## LuAlSi in Cmcm
r2SCAN + SOC results
remark: not checked against measurements
Fermi surface area summed over both spins: 16.4 Å⁻²
mean Fermi velocity: 7.71 ×10⁵ m/s
density of states at the Fermi level: 0.262 states/(eV atom)

## Ta3B4 in Immm
TASK results
remark: not checked against measurements
Fermi surface area summed over both spins: 28.5 Å⁻²
mean Fermi velocity: 8.59 ×10⁵ m/s
density of states at the Fermi level: 0.225 states/(eV atom)